First-principles data

- alpha-calcium fluoride, Cr(Ca), 1 of 8 replaced: mBEEF net spin magnetic moment per cell 4 μB, largest single-site spin moment (m_max) 3.799 μB
- tetragonal ordered Ba₀.₅Ca₀.₅ in P4/nmm, #129, (100)-oriented surface, 7.0 Å thick film: HSE12s density of states within about 0.2 eV of the Fermi energy 1.145 states/eV per atom
- rhombohedral GaIn₄Se₂Te₃ in R3̄m, #166: HSE06 (remark: doubtful) density of states within about 0.2 eV of the Fermi energy 0.404 states/eV per atom
- Mg2Ir5B2As in P4/mbm: r2SCAN lattice parameter along the a axis 9.400 Å, lattice parameter c 2.960 Å
- Rh2PdSi2 in P4/mbm, neutral C interstitial, 30-atom cell: HSE06 density of states within about 0.4 eV of the Fermi energy 0.235 states/eV per atom
- V8Pt, (101) film, about 11 Å thick ({310} on the underlying cubic axes), with Ta for the outermost V: HSE06 calculated E_g 0.00 eV
- zinc-blende ZnS, Be(Zn), 1 of 16 replaced: PBEsol ΔE_sub -0.42 eV
- tetragonal Al₂CaCu₂ in P4/nmm, #129, (100)-oriented surface, 4.1 Å thick film: MS-PBEl calculated E_g 0.00 eV
- CoMoO₆Te, V(Co)[0] in a sheet, supercell of 36 atoms: PBEsol+U (remark: not the ground state) net spin magnetic moment per cell 11 μB, largest single-site spin moment (m_max) 3.055 μB
- cubic Fe₂MnSi in Fm3̄m, #225: HSEsol density of states within about 0.4 eV of the Fermi energy 0.664 states/eV per atom, spin polarization around the Fermi energy -58.20 %, largest single-site spin moment (m_max) 3.260 μB
- L12 Pd₃V, Pt(Pd), 1 of 24 replaced: PBEsol density of states within about 0.4 eV of the Fermi energy 1.001 states/eV per atom, spin polarization around the Fermi energy 75.76 %, largest single-site spin moment (m_max) 1.312 μB
- orthorhombic AuInSr in Pnma, #62, (100)-oriented surface, 3.8 Å thick film: r²SCAN+SOC calculated E_g 0.00 eV